DFT results

second intermediate in the aqueous cleavage of the Si-Si bond of SiH2(OH)-SiH2OH (a cluster model of silicon) by water, 3 further explicit waters, in pure water, associative path; at this point: with the bond broken and a new group on the center
functional: ωB97M-V/SMD//B3LYP-D4
intrinsic atomic orbital charge on the central Si: 1.37 e
intrinsic atomic orbital charge on the leaving Si: 0.18 e

the intermediate in the aqueous cleavage of the Si-Si bond of SiH2(OH)-Si(SiH3)2GeH3 (a cluster model of SiGe) by water, 3 further explicit waters, in pure water, direct path with no adduct; at this point: with the bond broken and a new group on the center
functional: ωB97M-V/SMD//B3LYP-D4
intrinsic atomic orbital charge on the central Si: 1.36 e
intrinsic atomic orbital charge on the leaving Si: -0.47 e

the third transition state in the aqueous cleavage of the Si-Ge bond of Si(GeH3)(OH)2-GeH3 (a cluster model of SiGe) by HF, 3 further explicit waters, etchant at 1 mol/L, associative path; at this point: H transfer
functional: ωB97M-V/SMD//B3LYP-D4
intrinsic atomic orbital charge on the central Si: 1.61 e
intrinsic atomic orbital charge on the leaving Ge: -0.21 e

fourth transition state in the aqueous cleavage of the Si-Si bond of SiH2F-SiH3 (a cluster model of silicon) by HF2⁻, 3 further explicit waters, etchant at 1 mol/L, associative path; at this point: 2 H transfers
functional: ωB97M-V/SMD//B3LYP-D4
intrinsic atomic orbital charge on the central Si: 1.49 e
intrinsic atomic orbital charge on the leaving Si: -0.20 e

second intermediate in the aqueous cleavage of the Si-H bond of Si(SiH3)(OH)2-H (a cluster model of silicon) by F⁻, 3 further explicit waters, etchant at 1 mol/L, associative path; at this point: with the bond broken and a new group on the center
functional: ωB97M-V/SMD//B3LYP-D4
intrinsic atomic orbital charge on the central Si: 1.61 e
intrinsic atomic orbital charge on the leaving H: -0.60 e
Si-F Wiberg bond order (new bond): 0.61

intermediate in the aqueous cleavage of the Si-Si bond of SiH2(OH)-SiH2SiH3 (a cluster model of silicon) by water, 3 further explicit waters, in pure water, direct path with no adduct; at this point: with the bond broken and a new group on the center
functional: ωB97M-V/SMD//B3LYP-D4
intrinsic atomic orbital charge on the central Si: 1.38 e
intrinsic atomic orbital charge on the leaving Si: -0.30 e

fourth transition state in the aqueous cleavage of the Si-Ge bond of Si(OSiH3)(GeH3)2-GeH3 (a cluster model of SiGe under its native oxide) by HF2⁻, 3 further explicit waters, etchant at 1 mol/L, associative path; at this point: 2 H transfers
functional: ωB97M-V/SMD//B3LYP-D4
intrinsic atomic orbital charge on the central Si: 1.24 e
intrinsic atomic orbital charge on the leaving Ge: -0.30 e

the third transition state in the aqueous cleavage of the Si-H bond of SiH(GeH3)2-H (a cluster model of SiGe) by OH⁻, 3 further explicit waters, etchant at 1 mol/L, associative path; at this point: H transfer
functional: ωB97M-V/SMD//B3LYP-D4
intrinsic atomic orbital charge on the central Si: 0.80 e
intrinsic atomic orbital charge on the leaving H: -0.43 e

intermediate in the aqueous cleavage of the Si-Si bond of SiH2(OH)-SiH(SiH3)2 (a cluster model of silicon) by OH⁻, 3 further explicit waters, etchant at 1 mol/L, direct path with no adduct; at this point: with the bond broken and a new group on the center
functional: ωB97M-V/SMD//B3LYP-D4
intrinsic atomic orbital charge on the central Si: 1.37 e
intrinsic atomic orbital charge on the leaving Si: -0.41 e

second intermediate in the aqueous cleavage of the Si-Si bond of SiH(OH)-Si on an edge of a ten-atom cage cut from silicon and capped with H, as on a (100) face (a cluster model of silicon) by HF, 3 further explicit waters, etchant at 1 mol/L, associative path; at this point: with the bond broken and a new group on the center
functional: ωB97M-V/SMD//B3LYP-D4
intrinsic atomic orbital charge on the central Si: 1.30 e
intrinsic atomic orbital charge on the leaving Si: -0.38 e
Si-F Wiberg bond order (new bond): 0.60

second intermediate in the aqueous cleavage of the Si-Si bond of Si(SiH3)(CH3)(OH)-SiH3 (a cluster model of silicon with carbon) by HF2⁻, 3 further explicit waters, etchant at 1 mol/L, associative path; at this point: with the bond broken and a new group on the center
functional: ωB97M-V/SMD//B3LYP-D4
intrinsic atomic orbital charge on the central Si: 1.46 e
intrinsic atomic orbital charge on the leaving Si: -0.24 e
Si-F Wiberg bond order (new bond): 0.60

fourth transition state in the aqueous cleavage of the Si-Ge bond of SiH(GeH3)(OH)-GeH3 (a cluster model of SiGe) by HF2⁻, 3 further explicit waters, etchant at 1 mol/L, associative path; at this point: H transfer
functional: ωB97M-V/SMD//B3LYP-D4
intrinsic atomic orbital charge on the central Si: 1.36 e
intrinsic atomic orbital charge on the leaving Ge: -0.22 e

second intermediate in the aqueous cleavage of the Si-H bond of SiH(GeH3)2-H (a cluster model of SiGe) by OH⁻, 3 further explicit waters, etchant at 1 mol/L, associative path; at this point: with the bond broken and a new group on the center
functional: ωB97M-V/SMD//B3LYP-D4
intrinsic atomic orbital charge on the central Si: 0.78 e
intrinsic atomic orbital charge on the leaving H: -0.51 e
Si-O Wiberg bond order (new bond): 0.80

third transition state in the aqueous cleavage of the Si-Si bond of SiH3-SiH3 (a cluster model of silicon) by OH⁻, 3 further explicit waters, etchant at 1 mol/L, associative path; at this point: H transfer
functional: ωB97M-V/SMD//B3LYP-D4
intrinsic atomic orbital charge on the central Si: 1.01 e
intrinsic atomic orbital charge on the leaving Si: -0.09 e

the second intermediate in the aqueous cleavage of the Si-Si bond of Si(SiH3)2(OH)-SiH3 (a cluster model of silicon) by NH2O⁻, 3 further explicit waters, etchant at 1 mol/L, associative path; at this point: with the bond broken and a new group on the center
functional: ωB97M-V/SMD//B3LYP-D4
intrinsic atomic orbital charge on the central Si: 1.01 e
intrinsic atomic orbital charge on the leaving Si: -0.23 e

third transition state in the aqueous cleavage of the Si-C bond of Si(OH)3-CH2SiH3 (a cluster model of SiC or SiCO) by H3PO4, 3 further explicit waters, etchant at 1 mol/L, dissociative path; at this point: H transfer
functional: ωB97M-V/SMD//B3LYP-D4
intrinsic atomic orbital charge on the central Si: 1.89 e
intrinsic atomic orbital charge on the leaving C: -0.89 e

the second intermediate in the aqueous cleavage of the Si-Ge bond of SiH(OH)2-GeH3 (a cluster model of SiGe) by F⁻, 3 further explicit waters, etchant at 1 mol/L, associative path; at this point: with the bond broken and a new group on the center
functional: ωB97M-V/SMD//B3LYP-D4
intrinsic atomic orbital charge on the central Si: 1.73 e
intrinsic atomic orbital charge on the leaving Ge: -0.36 e
Si-F Wiberg bond order (new bond): 0.60

the fourth transition state in the aqueous cleavage of the Si-Si bond of SiH2(OH)-SiF3 (a cluster model of silicon) by water, 3 further explicit waters, in pure water, associative path; at this point: 2 H transfers
functional: ωB97M-V/SMD//B3LYP-D4
intrinsic atomic orbital charge on the central Si: 1.37 e
intrinsic atomic orbital charge on the leaving Si: 1.28 e

second intermediate in the aqueous cleavage of the Si-H bond of SiH(SiH3)2-H (a cluster model of silicon) by OH⁻ with N(CH3)4⁺, 3 further explicit waters, etchant at 1 mol/L, its parts already together, associative path; at this point: with the bond broken and a new group on the center
functional: ωB97M-V/SMD//B3LYP-D4
intrinsic atomic orbital charge on the central Si: 0.68 e
intrinsic atomic orbital charge on the leaving H: -0.49 e
Si-O Wiberg bond order (new bond): 0.78

third transition state in the aqueous cleavage of the Si-Si bond of Si(OSiH3)2(SiH3)-SiH3 (a cluster model of silicon under its native oxide) by HF2⁻, 3 further explicit waters, etchant at 1 mol/L, associative path; at this point: 2 H transfers
functional: ωB97M-V/SMD//B3LYP-D4
intrinsic atomic orbital charge on the central Si: 1.57 e
intrinsic atomic orbital charge on the leaving Si: -0.17 e

TS3 for Si–Ge bond cleavage in SiH2(OH)-GeH3 (SiGe cluster model) by aqueous OH⁻, 3 further explicit waters, etchant at 1 mol/L, associative path; at this point: H transfer
functional: ωB97M-V/SMD//B3LYP-D4
intrinsic atomic orbital charge on the central Si: 1.35 e
intrinsic atomic orbital charge on the leaving Ge: -0.08 e

second intermediate in the aqueous cleavage of the Si-Si bond of Si(OH)-Si at a corner of a ten-atom cage cut from silicon and capped with H, as on a (111) face (a cluster model of silicon) by F⁻, 3 further explicit waters, etchant at 1 mol/L, associative path; at this point: with the bond broken and a new group on the center
functional: ωB97M-V/SMD//B3LYP-D4
intrinsic atomic orbital charge on the central Si: 1.11 e
intrinsic atomic orbital charge on the leaving Si: -0.28 e
Si-F Wiberg bond order (new bond): 0.57

third transition state in the aqueous cleavage of the Si-Si bond of SiH2(OH)-SiH(SiH3)2 (a cluster model of silicon) by F⁻, 3 further explicit waters, etchant at 1 mol/L, associative path; at this point: H transfer
functional: ωB97M-V/SMD//B3LYP-D4
intrinsic atomic orbital charge on the central Si: 1.43 e
intrinsic atomic orbital charge on the leaving Si: -0.24 e

third transition state in the aqueous cleavage of the Si-As bond of Si(OH)3-AsH2 (a cluster model of arsenic-doped silicon) by OH⁻, 3 further explicit waters, etchant at 1 mol/L, associative path; at this point: H transfer
functional: ωB97M-V/SMD//B3LYP-D4
intrinsic atomic orbital charge on the central Si: 1.91 e
intrinsic atomic orbital charge on the leaving As: -0.41 e

third transition state in the aqueous cleavage of the Si-Ge bond of SiH(SiH3)2-GeH3 (a cluster model of SiGe) by water, 3 further explicit waters, in pure water, direct path with no adduct; at this point: 2 H transfers
functional: ωB97M-V/SMD//B3LYP-D4
intrinsic atomic orbital charge on the central Si: 0.68 e
intrinsic atomic orbital charge on the leaving Ge: -0.10 e

third transition state in the aqueous cleavage of the Si-Ge bond of SiH(GeH3)(OH)-GeH3 (a cluster model of SiGe) by F⁻, 3 further explicit waters, etchant at 1 mol/L, associative path; at this point: H transfer
functional: ωB97M-V/SMD//B3LYP-D4
intrinsic atomic orbital charge on the central Si: 1.29 e
intrinsic atomic orbital charge on the leaving Ge: -0.14 e

second transition state in the aqueous cleavage of the Si-Si bond of SiH2(OH)-SiH(SiH3)2 (a cluster model of silicon) by water, 3 further explicit waters, in pure water, direct path with no adduct; at this point: H transfer
functional: ωB97M-V/SMD//B3LYP-D4
intrinsic atomic orbital charge on the central Si: 1.38 e
intrinsic atomic orbital charge on the leaving Si: -0.29 e

second intermediate in the aqueous cleavage of the Si-Si bond of Si(OH)2F-SiH3 (a cluster model of silicon) by HF2⁻, 3 further explicit waters, etchant at 1 mol/L, associative path; at this point: with the bond broken and a new group on the center
functional: ωB97M-V/SMD//B3LYP-D4
intrinsic atomic orbital charge on the central Si: 2.05 e
intrinsic atomic orbital charge on the leaving Si: -0.23 e

the third transition state in the aqueous cleavage of the Si-Si bond of Si(OH)3-SiH3 (a cluster model of silicon) by HO2⁻ (keeping its O-O bond), 3 further explicit waters, etchant at 1 mol/L, associative path; at this point: H transfer
functional: ωB97M-V/SMD//B3LYP-D4
intrinsic atomic orbital charge on the central Si: 1.94 e
intrinsic atomic orbital charge on the leaving Si: -0.01 e

the third intermediate in the aqueous cleavage of the Si-Si bond of SiH3-SiH3 (a cluster model of silicon) by F⁻, 3 further explicit waters, etchant at 1 mol/L, associative path; at this point: with the bond broken and a new group on the center
functional: ωB97M-V/SMD//B3LYP-D4
intrinsic atomic orbital charge on the central Si: 1.06 e
intrinsic atomic orbital charge on the leaving Si: -0.28 e

fourth transition state in the aqueous cleavage of the Si-N bond of SiF3-N(SiH3)2 (a cluster model of silicon nitride) by HF2⁻, 3 further explicit waters, etchant at 1 mol/L, associative path; at this point: Si-N breaks
functional: ωB97M-V/SMD//B3LYP-D4
intrinsic atomic orbital charge on the central Si: 2.09 e
intrinsic atomic orbital charge on the leaving N: -1.17 e

the third transition state in the aqueous cleavage of the Si-N bond of Si(NH2)2F-NHSiH3 (a cluster model of silicon nitride) by H3PO4, no further explicit waters, etchant at 1 mol/L, associative path; at this point: Si-N breaks
functional: ωB97M-V/SMD//B3LYP-D4
intrinsic atomic orbital charge on the central Si: 1.96 e
intrinsic atomic orbital charge on the leaving N: -1.03 e